amorphous InGaZnO4 cooled from the melt at 270 K/ps, Zn atom (bonded to 3 O; 3.17 Å from the defect) at an O vacancy holding one H (charge +1; as H on metal; the missing O was bonded to 1 In, 1 Ga and 1 Zn; nearest metals Ga at 1.8 Å, Zn at 1.9 Å, In at 2.2 Å, Zn at 3.2 Å and Ga at 3.2 Å) by r²SCAN (remark: such values missed their lab check; a learned potential made the glass) => nuclear quadrupole coupling constant C_Q of ⁶⁷Zn 46.4 MHz, quadrupole asymmetry parameter η 0.41